First-principles data

* Zn2CdSe3 [Cmc21]: GW (G₀W₀@r²SCAN) calculated E<sub>g</sub>^dir 2.157 eV
* Sc<sub>4</sub>HgP<sub>4</sub>Te [R3m], in the HgIn<sub>4</sub>P<sub>4</sub>Te lattice: r²SCAN calculated E<sub>g</sub>^dir 1.198 eV